First-principles data

| Formula | Space group | System | lab value | Theory | Remark | Result |
|---|---|---|---|---|---|---|
| trigonal LuF$_{3}$ | P$\bar{3}$c1 | uniaxial [0001] strain of +3.6%, laterally clamped | - | HSE06@PBE | - | calculated lowest direct bandgap 10.33 eV |
| SbGaSe2Te | Cm | -1.5% biaxial strain in the (100) plane, other dimensions held | - | PBE+D3(BJ) | - | ⟨d$_{NN}$⟩ 2.731 Å; minimum first-shell distance around Se 2.572 Å; maximum distance from Se to its first-shell neighbors 2.913 Å |
| trigonal HgPbSe$_{2}$ | P3m1 | - | - | PET-OMat-S+D3(BJ) (machine-learned potential) | - | wavenumber of the lowest-lying optical phonon at the Brillouin zone centre (negative if imaginary) 13.90 cm-1 |
| tetragonal Ni$_{2}$Na$_{2}$CS | P4mm | - | - | GGA-PBEsol | - | average DOS within approximately ±0.2 eV of the Fermi level 0.449 states/eV per atom |
| tetragonal SbMnO$_{3}$ | I4mm | - | - | LDA | doubtful: it includes the strain energy of another functional's geometry | E$_{f}$ -1.48 eV per atom |
| trigonal CaMg$_{2}$PBi | P3m1 | under biaxial strain of +2.4% in the (11$\bar{2}$0) plane | - | PBE0@PBE | - | calculated bandgap energy 1.59 eV |
| HfTi2NbSi4 | Pmmm | +2.4% biaxial strain in the (001) plane, other dimensions held | - | r²SCAN | - | ⟨d$_{NN}$⟩ 2.650 Å; minimum first-shell distance around Nb 2.635 Å; maximum distance from Nb to its first-shell neighbors 2.968 Å |
| GeSi2N4 | P21/m | -1.6% uniaxial strain along [010] | - | GGA-PBEsol | - | longitudinal stress in uniaxial tension (+) or compression (−) -7.510 GPa |
| tetragonal Hf$_{2}$SrBaO$_{6}$ | P4/mmm | uniaxial strain ∥ [010]: -1% | - | r²SCAN | doubtful | orientationally averaged effective hole mass (harmonic average) 1.305 mₑ |
| trigonal Al$_{2}$GaAsSb$_{2}$ | P3m1 | under biaxial strain of +2% in the (11$\bar{2}$0) plane | - | PET-MAD-S 1.6 (machine-learned potential) | - | volume per atom 27.8 Å³/atom |
| CrMn2GaN | Pmm2 | - | - | PW91 | doubtful | net magnetization 0.36 μB per atom |
| cubic CoTi | Pm$\bar{3}$m | fixed TiOs cell | unstrained CoTi (Pm-3m): band gap = 0 eV (a metal, no gap) | GGA-PBEsol | - | calculated bandgap energy 0.00 eV |
| rhombohedral WSiC$_{2}$ | R3m | - | - | MACE-MPA-0 (machine-learned potential) | - | arithmetic mean of the Voigt and Reuss shear moduli 87.21 GPa; polycrystalline Young's modulus (Hill) 224.5 GPa; second-order elastic constant C$_{11}$ 317.1 GPa; second-order elastic constant C$_{12}$ 85.48 GPa; second-order elastic constant C$_{13}$ 123.4 GPa; second-order elastic constant C$_{33}$ 282.2 GPa |
| wurtzite InAs | P6$_{3}$mc | - | InAs (F-43m): Poisson's ratio = 0.28 (polycrystal), Knoop hardness = 381 kgf/mm² (300 K), longitudinal speed of sound = 4.2 km/s, transverse speed of sound = 2.35 km/s; InAs (sphalerite, F-43m): Debye temperature = 249 K (0 K) | GGA-PBEsol | doubtful | second-order elastic constant C$_{44}$ 20.63 GPa; Poisson's ratio (Voigt–Reuss–Hill average) 0.310; Vickers hardness (empirical model) 3.643 GPa; longitudinal wave speed c$_{L}$ in a polycrystal 3.966 km s⁻¹; shear sound speed (polycrystalline) 2.079 km s⁻¹; elastic Debye temperature θ$_{D}$ 227.4 K |
| hexagonal CoBaO$_{3}$ | - | under biaxial strain of +2% in the (0001) plane | - | GGA-PBEsol | - | net magnetization 0.20 μB per atom |
| monoclinic Sn$_{3}$Se$_{2}$ | P2$_{1}$/m | - | - | GGA-PBE | - | volume per atom 29.4 Å³/atom |
| YSc4InN6 | Cm | +1% biaxial strain in the (100) plane | - | r²SCAN | - | maximum distance from N to its first-shell neighbors 2.408 Å; lattice strain perpendicular to the (100) planes -0.684 % |
| monoclinic AlIn$_{2}$BAs$_{4}$ | Cm | - | - | PET-OMAD-S (machine-learned potential) | - | wavenumber of the lowest-lying optical phonon at the Brillouin zone centre (negative if imaginary) 36.96 cm-1 |
| beta-Si$_{3}$N$_{4}$ | - | under biaxial strain of +2.25% in the (0001) plane | unstrained Si3N4 (amorphous): band gap = 5.0 eV (298 K) | GGA-PBEsol | - | calculated bandgap energy 4.09 eV |
| monoclinic MoWO$_{4}$ | Cm | at 1.5 gigapascals | - | PBE0@PBE | - | calculated lowest direct bandgap 2.796 eV |
| trigonal Ga$_{2}$InYO$_{6}$ | P$\bar{3}$m1 | - | - | LDA | - | electron band mass 0.29 mₑ |
| C15 ZrZn2 | Fd-3m | - | - | r²SCAN | - | average DOS within approximately ±0.2 eV of the Fermi level 1.210 states/eV per atom |
| monoclinic LuCsC$_{2}$O$_{6}$ | C2/c | at 5 gigapascals | - | PBE+D3(BJ) | - | calculated lowest direct bandgap 4.566 eV |
| rhombohedral Zn$_{4}$MgO$_{5}$ | R3m | at 5 gigapascals | - | GGA-PBEsol | - | unit-cell edge length a 3.193 Å; lattice parameter c 38.95 Å; calculated density 5.300 g cm⁻³; ⟨d$_{NN}$⟩ 1.950 Å; minimum first-shell distance around Mg 1.940 Å; maximum distance from Mg to its first-shell neighbors 1.951 Å |